First-principles data

N dangling bond (backed by three Ga) near the interface of Si3N4 on the polar faces of GaN, 0.8 Å into the GaN from interface 2, the N face, (000-1), of GaN against Si3N4, total charge +1, reaction: N-H + H on an anion → bare N + H2 by HSE06 (remark: one path at one site in one model; a lower spin state wasn't relaxed; not checked against measurements) => energy of the initial structure minus the summed energies of a lone neutral dangling bond, a gas-phase H2 molecule and a hole at the GaN VB maximum -6.08 eV